DFT results

## NaVCl3 (space group No. 194)
HSE06 results
remark: not the ground state
calculated band gap: 2.5 eV

## Rb2InBiI6 (space group No. 146), at p = 1 GPa
DSH results
calculated band gap: 1.1 eV